Calculated properties

Ti7Ge (Pm-3, #200) by BEEF-vdW => volume 16.8 Å³ per atom
K2CdBr2Cl2 (C2/m, #12), -0.75% (001) biaxial strain by DFT (LDA) => calculated smallest direct gap 3.190 eV
Cs2SnI3Br (I4mm) by AM05 => volume 51.7 Å³ per atom
Cd3SnTe4 (R-3m, #166) by DFT-r2SCAN => lowest optical phonon at the zone centre (negative if imaginary) 33.71 cm⁻¹
Ba2AlTaO6 (Fm-3m) by DFT-HSE06 => volume 12.6 Å³ per atom
kesterite Cu2ZnGeS4 (I-4, #82), -1.5% (110) biaxial strain by DFT-HSE06 => volume 18.6 Å³ per atom
Sc4Al3 (P6/mmm, #191) by PET-OMat-S (machine-learned potential) => formation energy -0.31 eV per atom
wurtzite AlP by AM05 => calculated band gap 1.87 eV; vs expt.: AlP (F-43m): band gap 2.4 eV (300 K)
ordered LuScS2Br1.5Cl0.5 (Fmm2, #42) by r2SCANh (remark: doubtful: it includes the strain energy of another functional's geometry) => energy of mixing from LuScS2Br2 and LuScS2Cl2 in the Pmm2 structure 2.347 meV/atom
YCuPdIn (F-43m, #216), lattice parameters set to YPtPdIn values by DFT-PBEsol (remark: without LO-TO splitting) => highest zone-center phonon 173 cm⁻¹
FrAgF5 (C2/m, #12), -1% (010) biaxial strain by DFT-HSE06 => calculated band gap 0.00 eV
Zr4C3O (Pm-3m, #221) by DFT-r2SCAN => density of states within about 0.4 eV of the Fermi level 0.252 states/eV per atom, highest zone-centre vibration of the computed cell 525.4 cm⁻¹
NbNiGe (P63mc, #186) by DFT (LDA) => density of states within about 0.2 eV of the Fermi level 0.625 states/eV per atom
V2W3C5 (Amm2, #38) by MACE-MPA-0 (machine-learned potential) => shear modulus (Hill average) 199.4 GPa, Young's modulus (Hill average) 514.4 GPa, Poisson's ratio (Hill average) 0.290, longitudinal speed of sound in a polycrystal 7.520 km/s, transverse speed of sound in a polycrystal 4.091 km/s, elastic Debye temperature 631.8 K
β-NiAl by DFT-r2SCAN => lattice constant a 2.863 Å, density 6.063 g/cm³, mean distance to the nearest neighbour 2.479 Å, shortest distance from Al to its first shell of neighbours 2.479 Å, longest distance from Al to its first shell of neighbours 2.479 Å; vs expt.: a = 2.88 Å (B2, kappa-iii precipitate in cast nickel-aluminium bronze), density 5.9 g/cm³ (298 K)
TiNbSnC (P-3m1, #164) by DFT-HSE06 => volume 15.2 Å³ per atom